Simulation summary

Al2 As3 Ga2 Sb1 (space group #42); DFT-PBEsol; volume 24 Å³/atom